Calculated properties

ordered Sb₂Se₀.₅S₂.₅, 2D sheet | DFT (r2SCAN) (remark: doubtful) | VBM depth below vacuum 6.23 eV
trigonal AuCu₂ [P3̄m1], (112̄0) facet, thickness t = 4.1 Å | DFT (PBE) | density of states within about 0.2 eV of the Fermi energy 0.329 states/eV per atom
tetragonal diplatinum silicide [I4/mmm], neutral H interstitial (Hᵢ), calculated in a cell of 24 atoms | DFT (PBEsol) | largest host-atom relaxation distance 0.061 Å
Ag, (10-10) film, about 10 Å thick | PW91 | density of states within about 0.2 eV of the Fermi energy 0.305 states/eV per atom